First-principles data

BaSrRh2Co2As4 (space group C222) by AM05 (remark: doubtful: it includes the strain energy of another functional's geometry) → ΔE_mix vs. I4̄m2 SrRhCoAs₂ and I4̄m2 BaRhCoAs₂ 4.832 meV atom⁻¹